Computed values

Calculations on Ag4TaNb3O12 (space group Im-3m) with SevenNet-l3i5 (machine-learned potential) (remark: doubtful: the cell and its end members may not have kept one structure) yield a mixing energy relative to AgTaO3 and AgNbO3 in the Pm-3m structure of -0.162 meV per atom.